{"formula": "cubic SrSe(100) on a cubic SrTiO3(100) substrate", "xc": "r2SCAN+rVV10", "interfacial work of separation [J/m2]": 0.630, "d_min (film–substrate) [Å]": 2.58, "potential step due to the interface dipole [eV]": -0.117}
{"formula": "cubic BaF2(110) on a cubic ZnTe(110) substrate", "xc": "r2SCAN+rVV10", "interfacial work of separation [J/m2]": 0.533, "d_min (film–substrate) [Å]": 2.05, "potential step due to the interface dipole [eV]": -2.21}
{"formula": "Re(0001)/S-terminated Ti2SC(0001) stack", "xc": "r2SCAN+rVV10", "interfacial work of separation [J/m2]": 2.67, "effective work of adhesion min(W_sep, 2γ_metal) [J/m2]": 2.67, "equilibrium wetting angle θeq [degrees]": 99.7, "interface spacing [Å]": 1.75}
{"formula": "cubic InP(110) on an orthorhombic InVO4(001) substrate", "xc": "r2SCAN+rVV10", "interfacial work of separation [J/m2]": 1.10, "d_min (film–substrate) [Å]": 1.60, "potential step due to the interface dipole [eV]": -0.121}
{"formula": "P4/nmm BiOBr(001) on P-4m2 AlInP2(001) [zincblende (100)]", "xc": "r2SCAN+rVV10", "interfacial work of separation [J/m2]": 0.409, "d_min (film–substrate) [Å]": 3.11, "potential step due to the interface dipole [eV]": -0.147}
{"formula": "cubic RuAl(100) on a cubic SrO(100) substrate", "xc": "r2SCAN+rVV10", "remark": "this method failed a lab check: work of separation", "interfacial work of separation [J/m2]": 1.44}
{"formula": "orthorhombic Cu3Al(100) on a hexagonal BeO(10-10) substrate", "xc": "r2SCAN+rVV10", "remark": "this method failed a lab check: work of separation", "interfacial work of separation [J/m2]": 1.04}
{"formula": "cubic BaF2(111) on a rhombohedral Ca2PI(0001) substrate", "xc": "r2SCAN+rVV10", "interfacial work of separation [J/m2]": 0.182, "d_min (film–substrate) [Å]": 3.44, "potential step due to the interface dipole [eV]": -0.102}
{"formula": "hexagonal BeO(10-10) on an orthorhombic SrBi2Ta2O9(110) substrate", "xc": "r2SCAN+rVV10", "interfacial work of separation [J/m2]": 0.899, "d_min (film–substrate) [Å]": 1.60, "potential step due to the interface dipole [eV]": 0.602}
{"formula": "P-3m1 MgCl2(0001) on 6H SiC(0001)B", "xc": "r2SCAN+rVV10", "interfacial work of separation [J/m2]": 0.232, "d_min (film–substrate) [Å]": 2.76, "potential step due to the interface dipole [eV]": -1.01}
{"formula": "cubic MgAl2O4(111) on a monoclinic BiO2(100) substrate", "xc": "r2SCAN+rVV10", "interfacial work of separation [J/m2]": 2.52, "d_min (film–substrate) [Å]": 1.71, "potential step due to the interface dipole [eV]": -1.34}
{"formula": "Fm-3m Ag(100) on I41/amd HfSiO4(110)", "xc": "r2SCAN+rVV10", "remark": "this method failed a lab check: work of separation", "interfacial work of separation [J/m2]": 0.559}
{"formula": "F-43m AlP(110) on C2221 Y3TaO7(100)", "xc": "r2SCAN+rVV10", "interfacial work of separation [J/m2]": 1.22, "d_min (film–substrate) [Å]": 1.77, "potential step due to the interface dipole [eV]": 2.33}
{"formula": "cubic CeO2(111) on a rhombohedral YOF(0001) substrate", "xc": "r2SCAN+rVV10", "interfacial work of separation [J/m2]": 1.45, "d_min (film–substrate) [Å]": 2.40, "potential step due to the interface dipole [eV]": -0.631}
{"formula": "trigonal CaO2H2(0001) on a cubic HfO2(111) substrate", "xc": "r2SCAN+rVV10", "interfacial work of separation [J/m2]": 0.488, "d_min (film–substrate) [Å]": 1.70, "potential step due to the interface dipole [eV]": -1.65}
{"formula": "cubic NaBr(100) on a tetragonal AgGaSe2(110) substrate, fit 2", "xc": "r2SCAN+rVV10", "interfacial work of separation [J/m2]": 0.253, "d_min (film–substrate) [Å]": 2.63, "potential step due to the interface dipole [eV]": -0.895}
{"formula": "cubic CaS(100) on a hexagonal CdS(10-10) substrate", "xc": "r2SCAN+rVV10", "interfacial work of separation [J/m2]": 0.532, "d_min (film–substrate) [Å]": 2.67, "potential step due to the interface dipole [eV]": -1.67}
{"formula": "cubic CaS(100) on a tetragonal PbTiO3(100) substrate", "xc": "r2SCAN+rVV10", "interfacial work of separation [J/m2]": 1.74, "d_min (film–substrate) [Å]": 2.43, "potential step due to the interface dipole [eV]": 0.323}
{"formula": "Fm-3m KF(100) on C2/c K2PaF7(11-1)", "xc": "r2SCAN+rVV10", "interfacial work of separation [J/m2]": 0.313, "d_min (film–substrate) [Å]": 2.58, "potential step due to the interface dipole [eV]": -0.840}
{"formula": "cubic LiI(100) on a tetragonal AgGaS2(101) substrate", "xc": "r2SCAN+rVV10", "interfacial work of separation [J/m2]": 0.353, "d_min (film–substrate) [Å]": 2.38, "potential step due to the interface dipole [eV]": -0.613}
{"formula": "Fm-3m LiCl(100) on Pnnm FeSe2(101), fit 2", "xc": "r2SCAN+rVV10", "interfacial work of separation [J/m2]": 0.238, "d_min (film–substrate) [Å]": 3.14, "potential step due to the interface dipole [eV]": -0.166}
{"formula": "P-3m1 Nd2O3(01-11) on P-3m1 Pr2O3(01-11)", "xc": "r2SCAN+rVV10", "interfacial work of separation [J/m2]": 2.19, "d_min (film–substrate) [Å]": 2.31, "potential step due to the interface dipole [eV]": 0.187}
{"formula": "hexagonal MoS2(0001) on a rhombohedral La4Ti3O12(0001) substrate", "xc": "r2SCAN+rVV10", "interfacial work of separation [J/m2]": 0.496, "d_min (film–substrate) [Å]": 3.20, "potential step due to the interface dipole [eV]": 0.321}
{"formula": "monoclinic MgWO4(110) on a tetragonal ZnP2(001) substrate", "xc": "r2SCAN+rVV10", "interfacial work of separation [J/m2]": 0.520, "d_min (film–substrate) [Å]": 1.99, "potential step due to the interface dipole [eV]": 0.0706}
{"formula": "I-42d CuAlS2(110) on P3121 Te(10-10)", "xc": "r2SCAN+rVV10", "interfacial work of separation [J/m2]": 0.292, "d_min (film–substrate) [Å]": 2.74, "potential step due to the interface dipole [eV]": 1.02}
{"formula": "cubic DyH2(111) on a hexagonal BeO(11-20) substrate", "xc": "r2SCAN+rVV10", "remark": "this method failed a lab check: work of separation", "interfacial work of separation [J/m2]": 1.29}
{"formula": "hexagonal Mn5Ge3(0001) on an InSe(0001) [P6_3/mmc] substrate", "xc": "r2SCAN+rVV10", "remark": "this method failed a lab check: work of separation", "interfacial work of separation [J/m2]": 0.869}
{"formula": "trigonal Ti6O(0001) on a cubic CdF2(111) substrate", "xc": "r2SCAN+rVV10", "remark": "this method failed a lab check: work of separation", "interfacial work of separation [J/m2]": 3.20}
{"formula": "GaSe(0001) [P-6m2] on a rhombohedral SbI3(0001) substrate", "xc": "r2SCAN+rVV10", "interfacial work of separation [J/m2]": 0.199, "d_min (film–substrate) [Å]": 3.75, "potential step due to the interface dipole [eV]": -0.0398}
{"formula": "Fm-3m Na2Se(110) on P21/c As2Se3(010), fit 2", "xc": "r2SCAN+rVV10", "interfacial work of separation [J/m2]": 0.325, "d_min (film–substrate) [Å]": 2.98, "potential step due to the interface dipole [eV]": -0.571}
{"formula": "Pm-3m KMgF3(100) on Pnnm FeP2(101)", "xc": "r2SCAN+rVV10", "interfacial work of separation [J/m2]": 0.494, "d_min (film–substrate) [Å]": 2.56, "potential step due to the interface dipole [eV]": -0.680}
{"formula": "tetragonal SnO2(100) on a monoclinic ZnWO4(010) substrate", "xc": "r2SCAN+rVV10", "interfacial work of separation [J/m2]": 0.634, "d_min (film–substrate) [Å]": 1.96, "potential step due to the interface dipole [eV]": 0.977}